DFT results

[ωB97X-D3(BJ)] gaseous BO2⁻, singlet, anion of: boron dioxide: harmonic wavenumber (mode 1 of 4 in ascending order) = 610 cm-1, harmonic wavenumber (mode 2 of 4 in ascending order) = 610 cm-1, harmonic wavenumber (mode 3 of 4 in ascending order) = 1106 cm-1, harmonic wavenumber (mode 4 of 4 in ascending order) = 1978 cm-1
[r2SCAN+rVV10] SiOₓ glass (x = 1.5, simulated as Si44O66), reaction Si-Si + HF → Si-F + H-Si of one molecule with one Si-Si bond, at one 2.42 Å bond picked for a low transition state, with the attacked Si bonded to 2 O and 2 Si, and the leaving Si to 2 O and 2 Si at angles of 101°, 105° and 125° to the bond, at the transition state (remark: the glass is a bond-switching model; other bonds change too): Bader charge of the attacked Si = 1.90 e, Bader charge of the leaving Si = 1.86 e, Bader charge of the molecule's F = -0.73 e, Bader charge of the transferred H = -0.38 e
[transition-state theory on HSE06-D3(BJ)//r2SCAN+rVV10] amorphous SiO2 with 4.1×10¹⁴ OH/cm², reaction O-H* + MoCl5 → O-MoCl4* + HCl at a full inhibitor layer of bis(dimethylamino)dimethylsilane (bound by SiMe2(NMe2)2 + H* → SiC4H12N* + C2H7N; 2.1 per nm²), less one molecule per cell,, surface cell area 1.45 nm², p = 10 Pa (remark: not checked against measurements; one patch of a glass that a learned potential made; the reference layer relaxed to a lower form; the slab has a lower form; with estimated vibrations): log10 of the net rate per site in s⁻¹, ignoring competing reactions (250 °C) = -1.1, log10 of the net rate per site in s⁻¹, ignoring competing reactions (400 °C) = -1.0, log10 of the net rate per site in s⁻¹, ignoring competing reactions (550 °C) = -0.9
[transition-state theory on HSE06-D3(BJ)//r2SCAN+rVV10] H-precovered 4H-SiC(000-1) surface with bilayer steps, bare only where the reaction needs open sites, reaction CH3* + H* → CH4(g) (recombinative desorption) at two neighbouring atoms of a step's edge (Si-CH3 and Si-H), A = 2.62 nm² per surface cell (remark: r2SCAN+rVV10 missed its lab check on barriers; a spin crossing wasn't calculated; a state with two lone dangling bonds may have a lower, spin-polarized form): log10 of the rate constant of crossing the barrier in s⁻¹ (1100 °C) = 0.6, log10 of the rate constant of crossing the barrier in s⁻¹ (1350 °C) = 2.6, log10 of the rate constant of crossing the barrier in s⁻¹ (1600 °C) = 4.1
[rev-vdW-DF2] scission of surface-bound CH2C into surface-bound CH2 and a carbon adatom on the Al/Co termination of CoAl(110) (remark: not checked against measurements): reaction energy (each species adsorbed separately) = 0.72 eV
[PBEsol] Si-site Al at the coincidence heterointerface of CoSi2(111) (Si termination) with Si3N4(0001) (β phase), one solute per 0.49 nm² of interface, lattice-matched at 4:1 surface cells with a 0° twist, mismatch strain of -1.2% and -1.2% taken up by Si3N4 (remark: not checked against measurements; an idealized interface, with no sites tried inside the Si3N4): segregation energy from a substitutional site in bulk CoSi2 (negative if bound) (most stable site) = -0.24 eV
[RPBE on rescaled rev-vdW-DF2 geometries] one Br atom filling a single W vacancy 3.1 Å beneath the Si-terminated (112) facet of tetragonal-phase WSi2, structural relaxation displaces bromine from the site (remark: the same calculation in rev-vdW-DF2 missed its lab check on pure metals; metastable, as a structure with a displaced host atom lies over 1 eV lower): substitution energy (Br taken from gaseous HBr minus ½ H2, W returned to solid W) = 6.16 eV
[LAK on r2SCAN geometries] amorphous Ga2O3, O atom (bonded to 3 Ga at 1.87 to 1.95 Å), defect-free, quenched sample 2 (remark: such values missed their lab check; a learned potential made the glass): quadrupole coupling C_Q of ¹⁷O = 5.23 MHz
[r²SCAN] amorphous InGaZnO4 of low density (5.53 g/cm³), O atom (bonded to 1 In, 2 Ga and 1 Zn; 3.29 Å from the defect) at an O vacancy (charge 0; the missing O was bonded to 2 In, 1 Ga and 1 Zn; nearest metals Zn at 1.5 Å, Ga at 1.6 Å, In at 2.3 Å, In at 2.6 Å and Zn at 3.8 Å) (remark: such values missed their lab check; a learned potential made the glass; the sign means little, as η is near 1): quadrupole coupling C_Q of ¹⁷O = -2.76 MHz, field-gradient asymmetry η = 0.96
[r2SCAN+rVV10] HCl-exposed β-Si3N4(0001) with 6.0 NH2/nm² and 6.0 NH/nm², after 4.0 HCl/nm² had adsorbed, surface area of 1.50 nm² per cell: number of broken back bonds in the cell = 0.0
[r²SCAN] amorphous In-Ga-Zn-O (In:Ga:Zn = 4:2:3), O atom (bonded to 1 In and 3 Zn; 2.96 Å from the defect) at an O vacancy holding one H (charge +1; as H on metal; the missing O was bonded to 1 In, 1 Ga and 2 Zn; nearest metals Ga at 1.7 Å, Zn at 2.1 Å, In at 2.5 Å, Zn at 2.8 Å and Zn at 3.5 Å) (remark: such values missed their lab check; a learned potential made the glass): quadrupole coupling C_Q of ¹⁷O = 1.91 MHz, field-gradient asymmetry η = 0.12
[HSE06] InAs (indium arsenide), interstitial Ti (remark: a lower state may be missing; spin-orbit coupling matters here, and is left out; less sure for a partly filled d or f shell; a charge may not be stable; this method missed its lab check): transition level above valence band (+3/+2) = 0.23 eV, transition level below conduction band (+3/+2) = 0.20 eV